Q: What does LAK on r2SCAN geometries give for an In atom (neighbours O at 2.06, 2.08, 2.12, 2.16 and 2.24 Å; nearest metal Ga at 3.13 Å; 4.81 Å from the defect) at an O vacancy holding one H (charge 0; as H on metal; the missing O was bonded to 1 In, 1 Ga and 2 Zn; nearest metals Ga at 2.0 Å, In at 2.1 Å, Zn at 2.1 Å, Ga at 2.9 Å and Zn at 3.3 Å) in amorphous InGaZnO4 quenched at 3 K/ps (remark: a learned potential made the glass; this form is never the stable one in HSE06)?
A: The s-channel spin population in the atom's projector augmented-wave sphere is 0.001 electrons, the spin-up minus spin-down p occupancy of the atom's PAW sphere is 0.001 electrons and the d-projected spin population within the atomic PAW sphere is 0.000 electrons.